Task: estimate the HSE06 (partly with r2SCAN force constants) + T-matrix and Boltzmann transport result for O on C's site in 3C-SiC [F-43m] (charge +1, 1 unpaired electron, no free-carrier scattering, 1e20 defects/cm³) (remark: the same calculation in r2SCAN missed its lab check on dopants that give free carriers; the defect's scattering is probably a little low; leaves out scattering by the defect's spin or reorientation).
Answer: average phonon-defect scattering rate at 2 THz 0.55 ns⁻¹, average phonon-defect scattering rate at 3 THz 4.7 ns⁻¹, average phonon-defect scattering rate at 4 THz 52 ns⁻¹, average phonon-defect scattering rate at 6 THz 90 ns⁻¹, average phonon-defect scattering rate at 8 THz 32 ns⁻¹ and average phonon-defect scattering rate at 12 THz 44 ns⁻¹